Calculated properties

crystal; symmetry; system; method; remark; substitutional energy [eV]
WVTi₃C₅; R3m; P_{C} (site 4 of 5), 1 out of 20; HSE06; -; 0.65
huntite (Mg₃CaC₄O₁₂); -; Se_{O} (site 2 of 3), 1 out of 24; SCAN+rVV10; doubtful: it includes the strain energy of another functional's geometry; 5.83
AuCuInSn3; P3m1; Ga substituting for Sn (site 4 of 6), 1 in 18; r²SCAN; -; -0.09
YInSe3; P3m1; Sb substituting for Se (next to 1 In), 1 in 27; r²SCAN+rVV10; -; 2.91
Ag2CuAsO4; P1; Hg substituting for Ag (8-fold site), 1 in 10; HSE06; -; 0.21
Ga₅In₂Sb₇; I4̄m2; Si_{Ga} (site 1 of 3), 1 out of 10; SOGGA; doubtful; 1.09
YRh2Sn; P4/mmm; Zn substituting for Sn, 1 in 8; MACE-MPA-0 (machine-learned potential); -; 0.28
Co₄N (tetracobalt nitride); Pm3̄m; Ir_{Co} (12-fold site), 1 out of 32; r²SCAN; -; 0.24
Ni3Al8; C2/m; Au substituting for Ni (next to 12 Al), 1 in 9; r²SCAN; -; 0.78
Al2NP; Pmc21; C substituting for N, 1 in 16; PBEsol; doubtful: the cell isn't fully relaxed; 2.92
Ca2CdBi2; Cmc21; Hg substituting for Cd, 1 in 6; SG4; doubtful: it includes the strain energy of another functional's geometry; 0.09
ordered YTe₀.₅Se₀.₅; P4mm; I_{Te}, 1 out of 8; PBEsol; -; 0.90